Cr³⁺-doped Rb2NaInF6 was studied in VASP and PySCF (embedded CASSCF), where its ⁴T_2 absorption equals 1.721 eV, its ΔE_Stokes of ⁴T_2 equals 0.336 eV and its energy of the emitted photon equals 1.385 eV.